Calculations on a C atom (bonded to 1 H at 1.09 Å and 3 Si at 1.86 to 1.87 Å; bonded to the added H; 3.9 Å into the 4H-SiC from the interface at the Si face (0001) of 4H-SiC) at a Si vacancy with added 3 H (charge -1; 3.4 Å into the 4H-SiC from the interface at the Si face (0001) of 4H-SiC) in a stack of 4H-SiC with SiO2 films on its polar faces with PBEsol ΔSCF on HSE06 geometries (remark: atoms' shifts narrowly missed their lab check; one small model of the interface) yield a core-level C 1s binding-energy shift (relative to the mean line inside the 4H-SiC without the defect) of -0.47 eV, an initial-state part of the C 1s shift (relative to the mean line inside the 4H-SiC without the defect) of -0.74 eV and a final-state (screening) part of the C 1s shift (relative to the mean line inside the 4H-SiC without the defect) of 0.27 eV.
Calculations on a C atom (bonded to 2 H, C and Ru) of intact adsorbed RuCpEt(CO)2 on clean (100) surface of TiN (surface coverage 0.86 nm⁻²) with PBEsol ΔSCF on r2SCAN+rVV10 geometries (remark: not checked against measurements) yield a core-level C 1s binding-energy shift (relative to C bonded to 2 H, C and Ru in gaseous RuCpEt(CO)2, after adding the adsorbate-free surface's work function) of -2.10 eV.
Calculations on a C atom (bonded to 3 H and O; one of 4 alike) of intact adsorbed Ti(OMe)4 on bare α-Al2O3(0001) (coverage 0.73 per nm²) with HSE06 ΔSCF on r2SCAN+rVV10 geometries (remark: not checked against measurements) yield a core-level C 1s binding-energy shift (relative to C bonded to 3 H and O in gaseous Ti(OMe)4) of -0.22 eV.
Calculations on a C atom (in C6H15HfO3; bonded to H, O and 2 C; one of 2 alike) of the adsorbed product of the step O-Hf(OiPr)3* + H2O → O-Hf(OH)(OiPr)2* + iPrOH (earlier: Hf(OiPr)4 monomer binds at O-H and loses OiPr as iPrOH) on low-cristobalite SiO2 (101) facet terminated by single silanols at 4.9/nm² (surface coverage 0.61 nm⁻²) with PBEsol ΔSCF on r2SCAN+rVV10 geometries (remark: not checked against measurements; the product may have lower forms) yield a core-level C 1s binding-energy shift (relative to C bonded to H, O and 2 C in gaseous Hf(OiPr)4) of 0.19 eV.
Calculations on a C atom (bonded to 3 H and N; one of 6 alike) of intact adsorbed HfCp(NMe2)3 on OH-terminated m-HfO2(-111) (terminal OH: 2.3 nm⁻², bridging OH: 2.3 nm⁻²) (surface coverage 0.76 nm⁻²) with HSE06 ΔSCF on r2SCAN+rVV10 geometries (remark: not checked against measurements) yield a core-level C 1s binding-energy shift (relative to C bonded to 3 H and N in gaseous HfCp(NMe2)3) of -0.20 eV.
With r2SCAN ΔSCF on r2SCAN+rVV10 geometries, we obtain for a C atom (in C2H5; bonded to 2 H and C, and to Zr of the surface; C-C 1.52 Å, C-surface Zr 2.27 Å) of the adsorbed product of the step ZnEt* → Zn* + Et* (earlier: ZnEt2 dissociates at its bond to Et) on bare (-111) surface of monoclinic ZrO2 (surface coverage 0.75 nm⁻²) (remark: not checked against measurements; the product may have lower forms) a core-level C 1s binding-energy shift (relative to C bonded to 3 H and C in gaseous ZnEt2) of -2.78 eV, an initial-state part of the C 1s shift (relative to C bonded to 3 H and C in gaseous ZnEt2) of -0.73 eV and a final-state (screening) part of the C 1s shift (relative to C bonded to 3 H and C in gaseous ZnEt2) of -2.05 eV.
With HSE06 ΔSCF on r2SCAN+rVV10 geometries, we obtain for a C atom (bonded to H, 2 C and Ru; one of 6 alike) of intact adsorbed Ru(EtCp)2 on pristine β-Si3N4(0001) (surface coverage 0.67 nm⁻²) (remark: not checked against measurements; the surface is metastable, as it has a lower form; partly dissociated, with a bond stretched by over 18%) a core-level C 1s binding-energy shift (relative to C bonded to H, 2 C and Ru in gaseous Ru(EtCp)2, a mean over 6 such atoms) of 0.43 eV.
Calculations on a C atom (in C2H5; bonded to 3 H and C) of reacted GaEt3 (split into C4H10Ga (on As) and C2H5 (on Ga)) on clean (110) surface of GaAs (surface coverage 0.74 nm⁻²) with r2SCAN ΔSCF on r2SCAN+rVV10 geometries (remark: not checked against measurements; other products may be lower) yield a core-level C 1s binding-energy shift (relative to C bonded to 3 H and C in gaseous GaEt3) of -1.03 eV, an initial-state part of the C 1s shift (relative to C bonded to 3 H and C in gaseous GaEt3) of 0.50 eV and a final-state (screening) part of the C 1s shift (relative to C bonded to 3 H and C in gaseous GaEt3) of -1.53 eV.